DFT results

ordered MoSe₁.₂₅S₀.₇₅ in Cm, nanosheet, 2 layers thick | r2SCAN+D3(BJ) | me*: 0.52 mₑ
(001)-oriented δ-HfN surface, 9.1-Å-thick slab | PBEsol | density of states within about 0.2 eV of the Fermi energy: 0.433 states/eV per atom
Li₄Nb₃Mn₃Te₂O₁₆ in Cm, neutral manganese-on-lithium antisite defect (site 4 of 4), 28-atom simulation cell | LAK (remark: not the ground state) | net spin magnetisation per cell: 20 Bohr magnetons | largest on-site spin moment: 4.495 Bohr magnetons
WC-type NbN, substitutional carbon impurity at the nitrogen site, -0.5% equibiaxial strain parallel to (0001), C doping level 3.7% | PBE | cell parameter a: 2.945 Å | unit cell dimension c: 2.887 Å | ⟨dNN⟩ (dopant site, 6-fold coordination): 2.229 Å | per-atom volume change ΔV/V0: -0.024 %